Simulation summary

formula & symmetry & case & theory & remark & result \\
\hline
diamond cubic Si & Fd-3m & Al on Si's site next to interstitial Fe, charge 0, spin 3/2, about Cs symmetry, nucleus: Si with 4 Si at 2.35 to 2.39 Å and 1 Fe at 2.80 Å, 2.8 Å from the atom with the most spin & PBEsol on HSE06 geometries & - & spin-up minus spin-down electron count in the atom's Voronoi cell -0.005 electrons \\
4H-SiC & - & defect pair of nitrogen in an interstitial position and oxygen in an interstitial position (N_i–O_i), 4H polytype, charge 0, spin 1/2, about Cs symmetry, nucleus: Si with 1 O at 1.81 Å, 1 N at 1.83 Å and 3 C at 1.88 to 1.92 Å, 1.83 Å from the atom with the most spin & DD-PBE0 on HSE06 geometries & this charge is never the stable one & spin-up minus spin-down electron count in the atom's Voronoi cell 0.003 electrons \\
m-HfO2 & - & lanthanum-for-hafnium substitution (LaHf), charge +2, spin 3/2, about C1 symmetry, nucleus: La with 7 O at 2.34 to 2.42 Å, part of the defect, 4.31 Å from the atom with the most spin & HSE06 & a lower, rearranged state exists & spin-up minus spin-down electron count in the atom's Voronoi cell 0.039 electrons; PAW-sphere s spin population of the atom 0.006 electrons; spin-up minus spin-down p occupation in the atom's PAW sphere 0.027 electrons; integrated d spin density inside the atomic PAW sphere 0.004 electrons; f-electron spin density integrated over the atomic PAW sphere 0.006 electrons \\
alpha-quartz SiO2 & P3221, #154 & selenium-for-oxygen substitution (SeO), charge -1, spin 1/2, about C1 symmetry, nucleus: Se with 2 Si at 2.15 to 2.43 Å, part of the defect, 2.43 Å from the atom with the most spin & DD-PBE0 on HSE06 geometries & this charge is never the stable one & spin-up minus spin-down electron count in the atom's Voronoi cell 0.234 electrons \\